First-principles data

Crystal & Space group & Functional & Remark & Linear electrooptic coefficient r51 (ionic term) [pm/V] & Linear electrooptic coefficient r23 (ionic term) [pm/V] & Linear electrooptic coefficient r33 (ionic term) [pm/V] & Linear electrooptic coefficient r13 (ionic term) [pm/V] & Linear electrooptic coefficient r42 (ionic term) [pm/V] \\
\hline
Sr2BiGaS5 & Cmc21 & r²SCAN and r²SCAN+rVV10 & signs depend on the cell's orientation & -3.48 & -2.15 & -1.85 & -1.48 & 0.26 \\